rhombohedral Bi2Se3 (R-3m), Hf on Bi's site | DD-RSH-CAM | r_min(Hf–Se), charge state q = +1: 2.67 angstrom | off-centre displacement of the Hf atom at charge +1: 0.20 angstrom